Computed values

[PBE] lutetium manganese carbide (Lu5Mn2C7) in Cmmm: a-axis lattice constant = 7.652 Å, length of lattice vector b = 13.97 Å, cell length c = 3.363 Å
[HSE06] 1:2 ordered perovskite barium magnesium tantalate, at 3 GPa (remark: doubtful): reciprocal of the direction-averaged inverse hole effective mass = 1.227 m0
[r2SCAN] Cd4STe3 in P-43m: density = 5.507 g/cm³, average nearest-neighbor distance = 2.685 Å, a-axis lattice constant = 6.388 Å, ⟨dNN⟩ (Cd site, 4-fold coordination) = 2.769 Å
[r2SCAN] Ir2CoMoTi2Si3 in Amm2: computed band-gap energy = 0.00 eV
[r2SCAN+rVV10] Mo2HfSe4Te2 in P3m1: formation enthalpy = -0.75 eV atom⁻¹
[r2SCAN+rVV10] Sc3CoGa3Ge2 in P-62m: formation enthalpy = -0.74 eV atom⁻¹
[HSE06+BSE] magnesium orthosilicate (Mg2SiO4) in Cmc21: n at 589 nm including e–h interaction = 1.796 [measured: Mg2SiO4 (olivine): refractive index 1.651 (at 589 nm, mean index)]
[HISS] CoNi4Cu4In3 intermetallic in P3m1, at 3 GPa: computed band-gap energy = 0.00 eV